{"formula": "monoclinic CaCrO5P", "sg": "C2/c", "xc": "HSE06", "computed bandgap energy [eV]": 3.83}